Computed values

Cr2Sc2CSi2(1 0 0) surface (#12), film thickness 4.2 Å by r²SCAN+SOC => E_vac − EF 3.76 eV